Computed values

scalar-relativistic ωB97M-V predicts that the isolated neutral Tc–Ag diatomic system (lowest electronic state found, relative to the separate atoms) (remark: not checked against measurements) has an interaction energy (1.4 Å apart) of 35.81 eV, an interaction energy (1.5 Å apart) of 23.71 eV, an interaction energy (1.6 Å apart) of 15.85 eV, an interaction energy (1.8 Å apart) of 6.400 eV, an interaction energy (2 Å apart) of 1.977 eV and an interaction energy (2.2 Å apart) of -0.118 eV.
ωB97M-V//ωB97X-D3(BJ) gives gaseous ScH⁻ (anion of: scandium monohydride) a ground-state spin multiplicity of 2.
r2SCAN on r2SCAN+rVV10 geometries gives a C atom (bonded to O and 2 C, and to Si of the surface) of intact adsorbed acetone on bare CoSi2(111) slab whose topmost trilayer is Si–Co–Si (coverage 0.91 per nm²) (remark: a bond of the surface opens) a Bader charge of C (ground state) of -0.14 e, a Bader charge of C (with the core hole, counting its charge) of -0.83 e and an adsorbate's gain of Bader electrons with the core hole (which overstates the charge transfer) of 0.49.
optB88-vdW//rev-vdW-DF2 gives the reaction Ru(EtCp)(dmpd)* → Ru(cyclo[C(CHCH3)CHCHCHCH])(dmpd)* + H* on Ru(0001) precovered with 10.1 H per nm² (1.59 nm² cell, dmpd: 2,4-dimethylpentadienyl) (remark: the same calculation in rev-vdW-DF2 missed its lab check on clean surfaces' barriers; the search may have missed a lower arrangement of the layer; any barrier to entering the layer is left out) an energy of the transition state relative to the gas-phase reactant of -0.70 eV.
LAK on r2SCAN geometries gives an In atom (bonded to 6 O; 3.96 Å from the defect) at interstitial H (charge +1; as a hydroxyl; nearest metals In at 2.6 Å, In at 2.6 Å, In at 2.7 Å, Ga at 2.8 Å and In at 3.0 Å) in a-InGaZnO (In:Ga:Zn = 4:2:3) (remark: such values missed their lab check, which had only other elements; a learned potential made the glass) a quadrupole coupling C_Q of ¹¹⁵In of 193 MHz.
HSE06 on r2SCAN geometries predicts that an In atom (bonded to 5 O at 2.08 to 2.21 Å) in amorphous InGaZnO4 quenched at 270 K/ps (defect-free, quenched sample 1) (remark: such values missed their lab check, which had only other elements; a learned potential made the glass) has a quadrupole coupling C_Q of ¹¹⁵In of 196 MHz.
transition-state theory on rev-vdW-DF2//r2SCAN+rVV10 gives the reaction Hf(NMe2)4 → Hf(NMe2)3* + NMe2* (Hf(NMe2)4 = tetrakis(dimethylamido)hafnium) at a full inhibitor layer of acetylacetone (enol) (bound by Hacac → C5H7O2* + ½ H2; 3.3 per nm²) on clean molybdenum (110) surface (1.54 nm² cell, gas at 10 Pa) (remark: not checked against measurements; from a constrained structure, not a true saddle; the inhibitors move aside, over an unknown barrier; with estimated vibrations) a log10 of the rate constant of the reaction from the adsorbed state in s⁻¹ (250 °C) of -38.5.
rev-vdW-DF2//r2SCAN+rVV10 gives the reaction [C4H4N]* + Ru(tmm)(CO)3 → [C4H4N]Ru(tmm)(CO)2* + CO (Ru(tmm)(CO)3 = tricarbonyl(trimethylenemethane)ruthenium) at a full inhibitor layer of pyrrole (bound by pyrrole → C4H4N* + ½ H2; 3.9 per nm²), less one molecule per cell, on clean TiN (100) facet (1.78 nm² cell) (remark: not checked against measurements) a reaction energy (from the separated reactants to the adsorbed products) of 0.66 eV and a reaction energy (from the separated reactants to the separated products) of 0.24 eV.